When an O atom (bonded to 4 In; 3.50 Å from the defect) at interstitial H (charge +1; as a hydroxyl; nearest metals Ga at 2.4 Å, In at 2.6 Å, Zn at 3.2 Å, Zn at 3.4 Å and Ga at 3.8 Å) in a-InGaZnO4 at a low density of 5.24 g/cm³ is calculated with HSE06 on r2SCAN geometries (remark: such values missed their lab check; a learned potential made the glass; the structure isn't a minimum in HSE06), the ¹⁷O quadrupolar coupling constant C_Q is 1.46 MHz.